Simulation summary

Compound & Space group & expt. & Method & Result \\
\hline
ordered RhIn$_{0.5}$Ga$_{0.5}$ & No. 123 & - & DFT-r2SCAN & electrons per atom (filled shells, Rh 4d) 8.5; band centre from the Fermi level (filled shells, Rh 4d) -2.62 eV; electrons per atom (filled shells, In 5s) 0.9; band centre from the Fermi level (filled shells, In 5s) -7.09 eV; electrons per atom (filled shells, In 5p) 2.0; band centre from the Fermi level (filled shells, In 5p) -4.30 eV \\
NiPdSb & P4/nmm & - & DFT-r2SCAN & reflectance (450 nm) 42 %; reflectance (550 nm) 47 %; reflectance (633 nm) 57 %; reflectance (650 nm) 58 % \\
PuTbPBr$_{2}$ & No. 156 & - & r2SCAN+rVV10 & mean interband ε2 from 800 to 2500 nm 9.5 \\
hexagonal PuH$_{3}$ & No. 194 & density 9.61 g/cm³ (PuH3 type, hexagonal, X-ray); PuH3 (phase not stated): formation enthalpy -33 kcal/mol, or -0.358 eV/atom (298 K) & DFT-r2SCAN & energy above hull 0.0 meV/atom; cohesive energy 3.15 eV/atom; density 10.03 g/cm³; formation energy with spin-orbit coupling -0.589 eV/atom \\
TiVCP & P-3m1 & - & DFT-r2SCAN & resistivity times mean free path along worst axis 24.5 ×10⁻¹⁶ Ω m² \\
AlAuDy & No. 62 & - & DFT-r2SCAN & formation energy -0.89 eV/atom \\
ordered Mg$_{0.5}$Cd$_{0.5}$S & No. 12 & - & DFT-r2SCAN & electron mass (at 2° from the normal to the ab plane) 0.24 m_e; electron mass (along b) 0.32 m_e; electron mass (at 2° from a) 0.46 m_e \\
NbHf$_{2}$Sc$_{3}$N$_{6}$ & No. 12 & - & DFT-r2SCAN & reflectance (450 nm) 22 %; reflectance (550 nm) 65 %; reflectance (633 nm) 75 %; reflectance (650 nm) 76 % \\
MoCa$_{2}$F$_{8}$ & No. 12 & - & r2SCAN+U shifted to the HSE06 gap & refractive index at long wavelengths 1.56; electronic permittivity 2.42; refractive index at 589 nm 1.57; birefringence at long wavelengths 0.031; birefringence at 589 nm 0.037; Abbe number 43 \\
Al$_{11}$CuY & No. 12 & - & DFT-r2SCAN & formation energy -0.12 eV/atom \\
Sr2MnO4 & I4/mmm & - & r2SCAN+U shifted to the HSE06 gap & calculated onset above band gap 0.21 eV; onset of direct absorption at 10 per μm 3.19 eV; direct absorption at 589 nm 0.00 per μm; efficiency of an ideal solar cell 0.5 μm thick by direct absorption 10.5 % \\
AlMnSi & No. 62 & - & r2SCAN shifted to the HSE06 gap & refractive index at 589 nm (along a) 4.34; refractive index at 589 nm (along b) 4.29; refractive index at 589 nm (along c) 4.54 \\
NpIn$_{2}$RbBr$_{6}$ & No. 146 & - & r2SCAN+rVV10 & net magnetic moment 0.40 μB/atom \\
Co$_{2}$La$_{5}$ & No. 15 & - & DFT-r2SCAN & elastic constant (C46) -1.5 GPa \\
PuBeKSe$_{3}$ & No. 11 & - & r2SCAN+rVV10 & formation energy -1.46 eV/atom \\
PbKAsF$_{6}$ & No. 143 & - & r2SCAN+rVV10 & distance to the next valence band 0.62 eV \\
SnGa$_{3}$Ir$_{4}$Sr$_{2}$ & No. 115 & - & DFT-r2SCAN & volume 19.8 Å³/atom \\
PuHfO3 & Pnma & - & r2SCAN+U & mean Bader basin volume (Pu) 19.9 Å³; mean Bader basin volume (Hf) 9.9 Å³; mean Bader basin volume (O) 12.7 Å³ \\
Ca3BiTe & Cmce & - & r2SCAN+rVV10 & electron density of states mass 1.1 m_e; effective density of conduction states at 300 K 3.1e+19 per cm³; distance to the next conduction band 0.00 eV; hole mass 0.86 m_e; hole density of states mass 0.81 m_e; effective density of valence states at 300 K 1.8e+19 per cm³ \\
La8IrGa2 & C2/m & - & DFT-r2SCAN & field gradient Vzz (Ga) -3.27 ×10²¹ V/m²; field gradient's asymmetry (Ga) 0.78; quadrupole coupling size (Ga) 13.5 MHz; highest NQR line (Ga) 7.43 MHz \\
ordered YGa$_{4.5}$Al$_{0.5}$ & No. 123 & - & DFT-r2SCAN & reflectance (450 nm) 79 %; reflectance (550 nm) 79 %; reflectance (633 nm) 79 %; reflectance (650 nm) 79 % \\
Pd$_{4}$MgSr$_{2}$P$_{3}$ & No. 115 & - & DFT-r2SCAN & interband ε2 (3 eV) 7.0; interband ε2 (5 eV) 5.3 \\
sulfoapatite Ba$_{10}$P$_{6}$O$_{24}$S & - & - & DFT-r2SCAN & mean Bader basin volume (Ba) 24.7 Å³; mean Bader basin volume (P) 2.8 Å³; mean Bader basin volume (O) 16.5 Å³; mean Bader basin volume (S) 34.2 Å³ \\
Pd$_{2}$ZrSc & No. 63 & - & DFT-r2SCAN & unscreened plasma energy of free electrons 3.78 eV; least unscreened plasma energy over polarisations 2.90 eV; lowest plasmon 11.68 eV; plasmonic quality −ε1/ε2 at 633 nm 0.47; sunlight absorbed by an opaque piece 42 %; daylight through a 10 nm film 42 % \\